Within a learned potential (on structures that it relaxed and DFT didn't), rhombohedral BC₃N (No. 160) (ion: Cu, by: interstitial, directions: 1) is found to have an Em (Cu_i, lowest-barrier path, MLIP) of 0.02 eV.